Computed values

vdW-DF2 gives trigonal CaAg2Se2 (#164) a mh* (harmonic average over directions) of 0.205 mₑ, a G_Hill of 17.78 GPa, a Hill Young's modulus EH of 47.02 GPa, a c11 of 67.78 GPa and a c12 of 33.20 GPa.
DFT-r2SCAN predicts that rhombohedral LaInSe2 (#160) has a mh* (harmonic average over directions) of 0.344 mₑ.
DFT (LDA) predicts that tetragonal SrAgSCl (#129) has a mh* (harmonic average over directions) of 0.777 mₑ.
DFT (LDA) predicts that trigonal LiHf2N3 (#164) has a mh* (harmonic average over directions) of 0.738 mₑ.
DFT-r2SCAN predicts that rhombohedral YCrF6 (#148) (remark: doubtful) has a mh* (harmonic average over directions) of 7.563 mₑ.
DFT (LDA) gives tetragonal Zn2GeSiN4 (#82) (remark: doubtful) a mh* (harmonic average over directions) of 0.736 mₑ.
optB86b-vdW predicts that monoclinic Mg4Zn2S4TeSe (#8) has a mh* (harmonic average over directions) of 0.626 mₑ.
DFT-PBEsol gives monoclinic Fr2Tl2IBr3 (#6) (remark: doubtful) a mh* (harmonic average over directions) of 1.048 mₑ.